First-principles data

CaCuLaPd [F4̄3m], Lu substitutional on La, substituted fraction x = 1/8 by r2SCAN (remark: doubtful) -> substitutional energy -0.07 eV
PtTe₂ [P3̄m1], In substitutional on Pt, substituted fraction x = 1/9 by r2SCAN -> substitutional energy 0.87 eV
pyrite-type O₂Sn [Pa3̄], Be substitutional on Sn, substituted fraction x = 1/16 by PET-OMat-S (machine-learned potential) -> substitutional energy 2.95 eV
B₂Mo₃ [P4/mbm], Zr substitutional on Mo (12-fold site), substituted fraction x = 1/18 by PBEsol (remark: doubtful) -> substitutional energy 0.16 eV
Fe₃O₄ [Amm2], Pb substitutional on Fe (site 2 of 2), substituted fraction x = 1/18 by HSE06 (remark: doubtful: it includes the strain energy of another functional's geometry) -> substitutional energy 2.71 eV
OPb₂Ti₆ [P3̄m1], Mn substitutional on Pb, substituted fraction x = 1/6 by TM (remark: doubtful: it includes the strain energy of another functional's geometry) -> substitutional energy 0.92 eV
MoS₂Se₂W [P3m1], Sb substitutional on Se (next to 3 Mo), substituted fraction x = 1/8 by OFR2 (remark: doubtful: it includes the strain energy of another functional's geometry) -> substitutional energy 2.05 eV
CuInSTe [Cc], Br substitutional on Te, substituted fraction x = 1/8 by PET-OMat-S (machine-learned potential) -> substitutional energy -0.06 eV
K2S2O5 [P21/m], H substituting for O (site 1 of 3), 1 in 20 by PBEsol -> substitutional energy 3.68 eV
ordered Ga₀.₅Al₀.₅Te [P6̄m2], Zn substitutional on Ga, substituted fraction x = 1/8 by LDA (remark: doubtful: it includes the strain energy of another functional's geometry) -> substitutional energy 0.29 eV
Al₅As₄Ga₃Sb₄ [R3m], Bi substitutional on Sb (site 4 of 4), substituted fraction x = 1/12 by N12 (remark: doubtful: it includes the strain energy of another functional's geometry) -> substitutional energy 0.70 eV
Cu₅Ni₅Sc₂ [Pmmm], Ti substitutional on Sc (next to 10 Cu and 8 Ni), substituted fraction x = 1/4 by PBEsol -> substitutional energy 1.42 eV
Al₂O₄Zn spinel [Fd3̄m], Br substitutional on O, substituted fraction x = 1/16 by mBEEF (remark: doubtful: it includes the strain energy of another functional's geometry) -> substitutional energy 8.19 eV
IrNb₆Ni [Pm3̄], Ag substitutional on Ir, substituted fraction x = 1/4 by PET-OMat-S (machine-learned potential) -> substitutional energy 2.65 eV
AuCu₄La₂Sn₃ [C222], Cd substitutional on Cu (site 1 of 3), substituted fraction x = 1/12 by PBEsol -> substitutional energy 0.19 eV
CoRu₅W₂ [Amm2], Ta substitutional on W (site 1 of 2), substituted fraction x = 1/8 by PET-OMAD-S (machine-learned potential) -> substitutional energy -0.48 eV
BCuSe₂ [C2/m], Bi substitutional on Se (4-fold site), substituted fraction x = 1/16 by OFR2 (remark: doubtful: it includes the strain energy of another functional's geometry) -> substitutional energy 1.87 eV
S₃Sc₂Zr [P6₃/mmc], Ti substitutional on Zr, substituted fraction x = 1/6 by N12 (remark: doubtful: it includes the strain energy of another functional's geometry) -> substitutional energy 0.66 eV
BC₄CuN₄ [P4̄3m], Hf substitutional on Cu, substituted fraction x = 1/4 by r2SCAN+rVV10 -> substitutional energy 0.76 eV
HfO₈Sn₃ [Cm], Nb substitutional on Sn (site 1 of 3), substituted fraction x = 1/9 by HSE06 (remark: doubtful: a missing or small moment may come from starting with too little spin, or none) -> substitutional energy -1.93 eV
C₆Cr₂₃ [Fm3̄m], Si substitutional on C, substituted fraction x = 1/6 by SCAN (remark: doubtful: it includes the strain energy of another functional's geometry) -> substitutional energy 1.83 eV
CSc₂ [P3̄m1], Ag substitutional on Sc, substituted fraction x = 1/18 by TM (remark: doubtful: it includes the strain energy of another functional's geometry) -> substitutional energy 1.84 eV
Pt₂Si₃ [P6₃/mmc], Na substitutional on Si (6-fold site), substituted fraction x = 1/18 by HSE06 -> substitutional energy 0.36 eV
Mg₃N₂ [P6₃/mmc], S substitutional on N (5-fold site), substituted fraction x = 1/28 by r2SCAN (remark: doubtful) -> substitutional energy 1.39 eV
As₄Ge₂Sn [P4̄2m], Pb substitutional on Sn, substituted fraction x = 1/4 by r2SCAN -> substitutional energy 0.51 eV
CdP₂Si [I4̄2d], Ti substitutional on Cd, substituted fraction x = 1/10 by PBEsol -> substitutional energy 0.17 eV
Cu₇Ge [Fm3̄m], Sb substitutional on Ge, substituted fraction x = 1/4 by HSE06 (remark: doubtful: it includes the strain energy of another functional's geometry) -> substitutional energy 0.20 eV
ST12 Ge, Pb on a lattice site (site 1 of 2), substituted fraction x = 1/48 by HSE06 -> substitutional energy 0.93 eV
tetragonal GeO₂, Pt substitutional on Ge, substituted fraction x = 1/8 by r2SCAN+rVV10 -> substitutional energy 3.86 eV
Cd₅S₂Se₄Zn [Cm], As substitutional on Se (site 3 of 4), substituted fraction x = 1/12 by BEEF-vdW (remark: doubtful: it includes the strain energy of another functional's geometry) -> substitutional energy 2.06 eV
ilmenite NiO₃Ti [R3̄], P substitutional on Ti, substituted fraction x = 1/8 by PBEsol (remark: not the ground state) -> substitutional energy 4.07 eV
AsCuO₄ [I4̄], Zn substitutional on Cu, substituted fraction x = 1/4 by HSE06 (remark: doubtful: it includes the strain energy of another functional's geometry) -> substitutional energy -0.78 eV